Task: estimate the DFT-r2SCAN result for an O atom (bonded to 1 In and 3 Zn; 2.56 Å from the defect) at an O vacancy (charge +2; the missing O was bonded to 3 In and 1 Zn; nearest metals In at 2.2 Å, Zn at 2.3 Å, In at 2.4 Å, In at 2.6 Å and Ga at 3.1 Å) in non-crystalline InGaZnO4 (remark: not checked against measurements; a learned potential made the glass; without the cell's charged background, about 0.2 eV higher per unit of positive charge; with the core hole its sign may differ).
Answer: initial-state O 1s binding-energy shift (relative to its element's mean in the defect-free film) 0.58 eV and initial-state O 1s binding-energy shift (relative to the same atom without the defect) 0.66 eV